DFT-r2SCAN run on tetragonal CsKCdF4 (I4mm) finished: ⟨q_Bader⟩(Cs) = 0.91 e, ⟨q_Bader⟩(K) = 0.91 e, ⟨q_Bader⟩(Cd) = 1.47 e, ⟨q_Bader⟩(F) = -0.82 e
DFT-r2SCAN run on tetragonal YCo4 (I4/mmm) finished: μ0M = 1.04 T, spin polarization P at the Fermi energy = -50 %
r²SCAN+SOC run on trigonal CaScNpO6 (P-31c) finished: VB spin splitting = 0.00 meV, valence-band spin-splitting strength αv = 0.00 eV Å, conduction-band spin splitting Δc = 0.00 meV, spin-splitting parameter α of the conduction band = 0.00 eV Å
DFT-r2SCAN run on Rh2Zn13 (P-1) finished: density of states at the Fermi level = 0.28 per eV per atom
r²SCAN+rVV10 run on KSn3Br7 (C2/m) finished: n(K 3p) per atom summed over filled states = 6.0, DOS-weighted average of E − E_VBM over occupied K 3p states = -13.42 eV, n(Sn 5s) per atom summed over filled states = 2.0, DOS-weighted average of E − E_VBM over occupied Sn 5s states = -5.21 eV, n(Sn 5p) per atom summed over filled states = 1.4, n(Br 4p) per atom summed over filled states = 5.4
DFT-r2SCAN run on orthorhombic silicon(IV) oxide (Pnnm) finished: energy separation between the two highest valence bands = 0.00 eV
DFT-r2SCAN run on orthorhombic LiSeH (Ama2) finished: calculated minimum direct energy gap = 3.17 eV
DFT-r2SCAN run on LiNbO3-type LiOsO3 (R3c) finished: average spin moment per Os atom including induced moments = 2.06 μ_B
DFT-r2SCAN run on tetragonal CaAu8Ga4 (I4/mmm) finished: ε2 at 3 eV excluding the intraband (Drude) term = 6.8, ε2 at 5 eV excluding the intraband (Drude) term = 5.2
DFT-r2SCAN run on cubic LiAg2Al (Fm-3m) finished: stiffness matrix element C11 = 105 GPa, stiffness matrix element C12 = 71.0 GPa, stiffness matrix element C44 = 61.1 GPa
r²SCAN+rVV10 run on rhombohedral Rb3CeNp3S8 (R-3m) finished: abs(m_spin) on Ce (SOC) = 0.80 μ_B, abs(m_spin) on Np (SOC) = 3.32 μ_B, total spin magnetic moment with spin-orbit coupling = 11.61 μB per formula unit
DFT-r2SCAN run on Ba2IrF8 (C2/m) finished: E_above_hull = 49 meV per atom, crystal binding energy relative to isolated atoms = 4.73 eV per atom, density = 5.16 g cm⁻³, DFT+SOC formation energy = -3.097 eV per atom